{"formula": "Zn-Ge co-doped wurtzite GaN with 25% Zn and 25% Ge on the cation sites", "case": "stress-free, one quasi-random Ga24Zn12Ge12N48 cell", "xc": "DFT (PBEsol)", "remark": "not checked against measurements", "longitudinal acoustic velocity along c (open circuit) [km/s]": 7.72}
{"formula": "near-interfacial oxygen vacancy in the SiO2/Si(110) system", "case": "4.3 Å into the amorphous SiO2 from interface 1, at a site bonded to 2 Si", "xc": "TASK", "remark": "one site in one model; shallow levels aren't counted", "equilibrium charge state for any Fermi level position in the Si gap [e]": 0.00}
{"formula": "m-hafnium(IV) oxide", "case": "Ba_Hf-F_O pair, charge 0, spin 1/2, on the O site with 3 Hf at a mean 2.08 Å, about C1 symmetry, nucleus: Ba with 1 F at 2.40 Å and 7 O at 2.40 to 3.25 Å, part of the defect, 4.43 Å from the atom with the most spin", "xc": "r2SCAN on HSE06 geometries", "remark": "this charge is never the stable one; the isotropic part lacks core polarization", "isotropic ¹³⁷Ba hyperfine coupling a [MHz]": 91.2, "anisotropic ¹³⁷Ba hyperfine parameter b (A∥ = a + 2b) [MHz]": 29.9}
{"formula": "unsupported 6-cation-layer slab model of the (100) surface of cubic fluorite CeO2 (Fm-3m)", "case": "with 1 HCl taken up on each face per 29 Å² cell", "xc": "r2SCAN+rVV10", "remark": "not checked against measurements", "(d_1,2 − d_bulk)/d_bulk for cation planes numbered from the surface (mean over both sides of the slab) [%]": -0.8, "(d_2,3 − d_bulk)/d_bulk for cation planes numbered from the surface (mean over both sides of the slab) [%]": 0.2, "(d_3,4 − d_bulk)/d_bulk for cation planes numbered from the surface (mean over both sides of the slab) [%]": 0.0}
{"formula": "α-cristobalite SiO2(101) with a single-silanol density of 4.9 nm⁻²", "case": "band of the torsion of OH bonded to B (mixed with the torsion of OH bonded to Si; the higher in wavenumber of 2 such; one mode per cell) at the reacting site before the step B-O-H* + Hf(NMe2)4 → B-O-Hf(NMe2)3* + HNMe2 (earlier: BCl3 binds at O-H and loses Cl as HCl, then H2O replaces the grafted group's Cl with OH, releasing HCl (twice)), 1.6 nm² cell", "xc": "DFT (PBEsol)", "remark": "not checked against measurements", "surface-normal component of the infrared intensity per cell [km/mol]": 0.0}
{"formula": "amorphous In-Zn-O with In:Zn = 1:5", "case": "O atom (neighbours Zn at 1.91 Å (which has 3 O), Zn at 1.98 Å (4 O), Zn at 2.05 Å (4 O), In at 2.27 Å (5 O); 1.65 Å from the defect) at an O vacancy (charge +2; the missing O was bonded to 4 Zn; nearest metals Zn at 1.9 Å, Zn at 2.2 Å, Zn at 2.5 Å, Zn at 2.5 Å and Zn at 3.3 Å), 1 eV broadening, energy scale calibrated to ZnO's measured peak", "xc": "r2SCAN with a full core hole", "remark": "such values missed their lab check; a learned potential made the glass", "O K-edge absorption onset at a cross section of 0.25 Mb [eV]": 532.00, "normalized first moment of the O K-edge XAS spectrum over 528–548 eV [eV]": 538.60, "1st peak energy in O K-XANES (of 4 peaks) [eV]": 533.8, "photon energy of O K-edge absorption peak 2 of 4 [eV]": 538.7, "O K-edge absorption peak energy (3rd of 4 peaks) [eV]": 543.9, "energy of the 4th of 4 peaks in the oxygen K-edge X-ray absorption spectrum [eV]": 546.7}
{"formula": "adsorbed Al(C2H5)2 splitting into adsorbed Al(C2H5) and C2H5 on θ-CuAl2(101) (Al/Cu-terminated)", "xc": "RPBE//rev-vdW-DF2", "activation energy from the adsorbed reactant [eV]": 0.55}
{"formula": "*AlH(CH3)2 decomposition to *AlH(CH3) + *CH3 over the Al-terminated (100) facet of RuAl already covered by 13.0 F adatoms per nm²", "case": "1.07 nm² cell", "xc": "r2SCAN+rVV10//rev-vdW-DF2", "remark": "the same calculation in rev-vdW-DF2 missed its lab check on clean surfaces' barriers; the barrier may be too high, as the path starts above the reactants' lowest state; the saddle has no imaginary mode on a rigid slab; the surface itself rearranges; the layer rearranges into a higher form than its reference, and a lower one may exist; the saddle is mainly another motion than the bond's breaking; it binds differently on the clean surface", "change in transition-state energy from the clean surface, with both energies relative to the gas [eV]": 0.58}
{"formula": "ZnEt2 adsorbed on fluorinated α-Al2O3(0001), with 5.1 terminal F and 5.1 bridging F per nm²", "case": "coverage 0.73 per nm², intact", "xc": "ωB97M-V//r2SCAN+rVV10", "remark": "not checked against measurements; at best metastable, as a reacted form is lower in r2SCAN+rVV10; a bond of the surface opens", "Ead (negative values indicate attraction to the surface) [eV]": -0.75}
{"formula": "low-density amorphous InGaZnO4 (4.75 g/cm³)", "case": "O atom (neighbours Ga at 1.92 Å (which has 4 O), Ga at 1.94 Å (5 O), Ga at 1.97 Å (4 O), In at 2.51 Å (5 O)), defect-free, quenched sample 1, 1 eV broadening, energy scale calibrated to ZnO's measured peak", "xc": "r2SCAN with half a core hole", "remark": "not checked against measurements; a learned potential made the glass", "peak absorption cross section at the oxygen K edge (1st peak out of 3) [Mb]": 1.33, "O K-edge absorption cross section at the 2nd of 3 peaks [Mb]": 1.34, "σ_peak (O K-edge XAS, peak 3 of 3) [Mb]": 0.44}
{"formula": "amorphous In-Ga-Zn oxide (In:Ga:Zn = 10:1:1)", "case": "In atom (bonded to 5 O and 1 H; to 6 O without the defect; 2.20 Å from the defect) at an O vacancy holding one H (charge +1; as H on metal; the missing O was bonded to 1 In, 1 Ga and 1 Zn; nearest metals Ga at 1.8 Å, Zn at 2.0 Å, In at 2.2 Å, In at 3.3 Å and In at 3.7 Å)", "xc": "LAK on r2SCAN geometries", "remark": "such values missed their lab check, which had only other elements; a learned potential made the glass; the structure isn't a minimum in HSE06", "C_Q (e²qQ/h) of ¹¹⁵In [MHz]": 211}
{"formula": "tantalum(IV) carbide", "sg": "Fm-3m", "case": "V_C–Br complex", "xc": "r2SCAN+rVV10 on rescaled r2SCAN geometries", "remark": "not checked against measurements; the small cell strains the interstitial, raising its energy", "common logarithm of the vacancy content per matrix atom that puts half of the Br in Br–vacancy complexes at 100 °C": -76.1, "common logarithm of the vacancy content per matrix atom that puts half of the Br in Br–vacancy complexes at 400 °C": -41.9, "common logarithm of the vacancy content per matrix atom that puts half of the Br in Br–vacancy complexes at 800 °C": -26.0}